Computed values

Q: What does DFT-r2SCAN give for bismuth zinc titanate (space group P4mm)?
A: The bismuth electric field gradient (V_zz) is 20.1 ×10²¹ V/m², the asymmetry parameter η of the Bi EFG tensor is 0.99, the magnitude of the Bi quadrupole coupling constant is 205 MHz, the highest ν_NQR(Bi) is 31.3 MHz, the zinc electric field gradient (V_zz) is -6.69 ×10²¹ V/m² and the asymmetry parameter η of the Zn EFG tensor is 0.00.

Task: estimate the DFT-r2SCAN result for zirconium diphosphide (space group I4/mcm).
Answer: zirconium electric field gradient (V_zz) -2.23 ×10²¹ V/m², asymmetry parameter η of the Zr EFG tensor 0.00, magnitude of the Zr quadrupole coupling constant 9.49 MHz, highest ν_NQR(Zr) 2.85 MHz, phosphorus electric field gradient (V_zz) 5.83 ×10²¹ V/m² and asymmetry parameter η of the P EFG tensor 0.50

Task: estimate the DFT-r2SCAN result for Ni3Rh3S8 (space group R-3m).
Answer: rhodium electric field gradient (V_zz) -4.73 ×10²¹ V/m² and asymmetry parameter η of the Rh EFG tensor 0.00

Q: What does r²SCAN+U+rVV10 give for RbTlVI6 (space group P312)?
A: The vanadium electric field gradient (V_zz) is 0.30 ×10²¹ V/m², the asymmetry parameter η of the V EFG tensor is 0.48, the magnitude of the V quadrupole coupling constant is 0.381 MHz, the highest ν_NQR(V) is 0.080 MHz, the iodine electric field gradient (V_zz) is -33.9 ×10²¹ V/m² and the asymmetry parameter η of the I EFG tensor is 0.92.